Calculated properties

oxygen vacancy in amorphous In–Ga–O (In:Ga = 2:1) by HISS (remark: a learned potential made the glass; leaves out levels buried in the valence band; some of its traps are shallow in r2SCAN, and may ionise in a larger cell) → standard deviation over sites of the filled Kohn-Sham defect level (charge 0) 0.51 eV